We ran r²SCAN+rVV10 on orthorhombic Ba2GaSbS5 (space group Pnma, #62) and found that its calculated least direct gap is 2.54 eV and its calculated band gap with spin-orbit coupling is 2.48 eV.

We ran DFT-r2SCAN on cubic platinum disulphide (space group Fd-3m, #227) and found that its calculated least direct gap is 1.59 eV and its calculated band gap with spin-orbit coupling is 1.49 eV. Experiment gives PtS2 (P-3m1) a band gap of 0.95 eV.